DFT results

[LAK] N vacancy in a stack of monoclinic HfO2(010) between TiN(001) electrodes with 7.5 more O per nm², N = 9.4×10¹³ cm⁻², inside the electrode at 4.4 Å from interface 1, first shell of 6 Ti (remark: one site in one model; not checked against measurements): E^f at E_F of the metal electrode, vs. N₂ molecules = 3.03 eV